Calculated properties

compound & symmetry & method & largest longitudinal e [C/m²] & largest longitudinal d [pC/N] & largest shear d [pC/N] & size of hydrostatic d [pC/N] & largest longitudinal g [mV m/N] & largest thickness coupling k2 [%] \\
\hline
ZnInAlTe2Se2 & No. 1 & r2SCAN+rVV10 and r2SCAN & 0.18 & 2.9 & 5.2 & 0.4 & 32.4 & 0.4 \\